formula	system	theory	remark	ε(0/-1) − E_VBM, a-ZrO₂ [eV]
Al_Zr near the a-ZrO₂/a-Al₂O₃ interface	2.7 Å from interface 1 in a-ZrO₂, coordinated by 8 O	DFT-r2SCAN	one site in one model; a metastable level in HSE06; not converged with the cell's size; the same calculation in HSE06 missed its lab check	0.52